| formula | system | method | remark | result |
|---|---|---|---|---|
| F-43m AlSb with [Zn_Al] = 1.1×10²¹ cm⁻³ (6.25% of Al sites) | neutral dopants in a periodic supercell, lattice constants fixed at the undoped r2SCAN+rVV10 values, without SOC | LAK on r²SCAN geometries | not checked against measurements | Fermi-surface band velocity as a fraction of the undoped band's, corrected for folding by the dopant superlattice 1.01; Bloch spectral weight of the unfolded band at the Fermi level E<sub>F</sub> 83 %; Zn-projected weight of the band at E<sub>F</sub> 3.9 %; projection of the pristine host band onto the atom the dopant replaces, at the Fermi surface 1.0 % |
| cubic SiC (3C, F-43m) with 3.12% of the carbon atoms replaced by lead (1.5×10²¹ cm⁻³) | periodic neutral impurities, r2SCAN lattice of the undoped host, spin-orbit coupling neglected | HSE06 on r²SCAN geometries | not checked against measurements | folding-corrected conduction band slope dE/dk relative to the undoped band's, at the energy one electron per dopant would fill up to 1.03; unfolded conduction band (CB) weight at the Fermi level for an electron density equal to the dopant density 80 %; proportion of conduction-band wavefunction weight on Pb sites at E<sub>F</sub> assuming one electron per dopant 5.5 %; projected weight of the undoped conduction band on the atom to be replaced, at the level one electron per dopant would reach 0.9 % |